{"formula": "oxygen vacancy near the interface of nitridation-treated SiO2 on the polar surfaces of 4H-SiC", "case": "nitrided SiO2/4H-SiC(000-1) interface 2 (C face), 5.4 Å into the a-SiO2, site coordinated by 2 Si", "xc": "r²SCAN", "remark": "one site in one model; the carrier is trapped on other atoms nearby; its rebonding leaves an atom further out short of a bond; the same calculation in HSE06 missed its lab check", "Fermi level above the 4H-SiC VBM at which charge states +1 and 0 have equal formation energy [eV]": 1.17}